Calculated properties

1. hexagonal HfWN₂ (P6̄m2, hexagonal): SevenNet-l3i5 (machine-learned potential) G_VRH 102.0 GPa, E_VRH 280.6 GPa, C11 495.5 GPa, C12 318.9 GPa, C13 285.8 GPa, C33 598.6 GPa
2. monoclinic Al₃Ga₃AsP₅ (Cm, monoclinic): PET-MAD-S 1.6 (machine-learned potential) G_VRH 46.62 GPa, E_VRH 116.4 GPa, maximum phonon frequency at Γ (simulation cell) 439.3 cm⁻¹, enthalpy of mixing ΔH_mix from the Cm end members AlGaAs₂ and AlGaP₂ 2.901 meV/atom
3. orthorhombic Ti₃Mo₃Ga₄ (Amm2, orthorhombic): PET-OMAD-S (machine-learned potential) G_VRH 98.18 GPa, E_VRH 245.9 GPa
4. HfZrGeSiO8 (I-4): MACE-MPA-0 (machine-learned potential) G_VRH 90.69 GPa, E_VRH 238.8 GPa, C11 389.3 GPa, C12 165.6 GPa, C13 142.1 GPa, C33 298.1 GPa
5. orthorhombic YSc₂AlN₄ (Pmmm, orthorhombic): PET-OMAD-S (machine-learned potential) G_VRH 135.3 GPa, E_VRH 330.0 GPa, maximum phonon frequency at Γ (simulation cell) 647.9 cm⁻¹, Poisson's ratio (Voigt–Reuss–Hill average) 0.219, isotropic aggregate VP 8.843 km/s, polycrystalline shear wave velocity 5.302 km/s
6. rhombohedral Li₄Ta₃NbO₁₂ (R3, rhombohedral): MACE-MPA-0 (machine-learned potential) G_VRH 76.14 GPa, E_VRH 186.4 GPa, maximum phonon frequency at Γ (simulation cell) 888.3 cm⁻¹, enthalpy of mixing ΔH_mix from the R3c end members LiTaO₃ and LiNbO₃ -3.598 meV/atom, Poisson's ratio (Voigt–Reuss–Hill average) 0.224, isotropic aggregate VP 5.734 km/s
7. Mg2CdZn2O5 (Cm): SevenNet-0 (machine-learned potential) G_VRH 36.46 GPa, E_VRH 98.87 GPa, Poisson's ratio (Voigt–Reuss–Hill average) 0.356
8. trigonal Al₂B₂P₃N (P3m1, trigonal): PET-OMat-S (machine-learned potential) G_VRH 81.08 GPa, E_VRH 199.1 GPa, C11 223.2 GPa, C12 45.52 GPa, C13 63.13 GPa, C33 329.1 GPa